Calculated properties

formula; case; functional; remark; result
non-crystalline Al2O3 with 7.2 F atoms per square nanometre; reaction Al(PMe3)2* + 3 F* → Al vacancy + AlF3(PMe3)2(g) at a top Al atom (originally bonded to 2 O and 2 F), 1.11 nm² supercell; rev-vdW-DF2//r²SCAN+rVV10; "not checked against measurements; a state may be metastable; crowded by its periodic images; one patch of a glass that a learned potential made; the surface is metastable, as it has a lower form"; ΔE_des of the etch product 2.40 eV
beta-N4Si3; Au incorporated on the Si sublattice, charge state -3, off-center Au, free-carrier scattering neglected, defect concentration 1×10²⁰ cm⁻³, directionally averaged; HSE06 (partly with r²SCAN force constants) + T-matrix and Boltzmann transport; "the same calculation in r2SCAN missed its lab check on dopants that give free carriers; the defect's scattering is probably a little low; this method makes the pure crystal's conductivity far too high; a defect's relative effect may be much too large"; lattice thermal conductivity suppression (1 − κL/κL,0) at 300 K 79 %
silicon (100) surface in the 2×1 reconstruction with one hydrogen atom bonded to each dimer atom; "Si atom (in F2Si; bonded to 2 F, and to 2 Si of the surface) of reacted SiF2 (inserted into a surface Si-Si bond), surface coverage 0.85 nm⁻²"; HSE06 ΔSCF on r²SCAN+rVV10 geometries; "not checked against measurements; other products may be lower"; Si 2p3/2 XPS peak shift in binding energy, referenced to Si with 2 bonded F neighbours in SiF2 vapour -4.01 eV
Σ29 (423)[11-2] symmetric tilt grain boundary in diamond-cubic C; -; r2SCAN meta-GGA; from thin grains and few k-points, so it can be tenths of an eV off; "highest occupied level vs. bulk VBM -0.20 eV; lowest unoccupied level with respect to the bulk conduction band bottom 0.03 eV"